Calculated properties

Q: What does r²SCAN molecular dynamics give for one impact of a neutral 25 eV Ar atom on F-passivated 2×1 Si(100) surface with each dimer atom capped by a single F (incident along the normal, aimed at a point 0.1 Å from the middle of the widest gap between the top atoms, on a line that passes 1.89 Å from Si 1.2 Å below the top and 0.15 Å from Si 2.5 Å below the top, slab at 0 K) (remark: the slab is thin for this impact; one trajectory, not a mean)?
A: The kinetic energy of the remaining atoms at the end of the simulation (556 fs) is 2.46 eV, the final potential energy gain after 556 fs is 11.04 eV and the total energy absorbed by the damping that represents the bulk at the final time of 556 fs is 11.25 eV.

Q: What does r²SCAN molecular dynamics give for one impact of a neutral 8 eV He atom on uncovered W(100) substrate (incident along the normal, on a line that passes 1.18 Å from W at the top and 1.79 Å from W at the top, slab at 0 K) (remark: one trajectory, not a mean)?
A: The kinetic energy of the remaining atoms at the end of the simulation (115 fs) is 0.18 eV, the final potential energy gain after 115 fs is 0.37 eV and the total energy absorbed by the damping that represents the bulk at the final time of 115 fs is 0.03 eV.